Calculated properties

formula	symmetry	case	functional	remark	result
CrB-type CaSi	Cmcm	-	DFT-PBEsol	not checked against measurements	electron-phonon mass enhancement parameter λ 0.253; λtr along the a axis 0.293; λtr along the b axis 0.240; λtr along the c axis 0.259; logarithmically averaged phonon energy ħω_log 23.6 meV
3C-SiC	F-43m	Be on C's site, charge +4, Be relaxed off the site, like an interstitial beside a vacancy, no free-carrier scattering, 1e20 defects/cm³	r2SCAN + T-matrix and Boltzmann transport	this method missed its lab check on dopants that give free carriers; the defect's scattering is probably a little low; may not be converged in the phonon mesh	lattice thermal conductivity κL at 200 K 349 W/(m·K); lattice thermal conductivity κL at 400 K 178 W/(m·K); lattice thermal conductivity κL at 600 K 125 W/(m·K)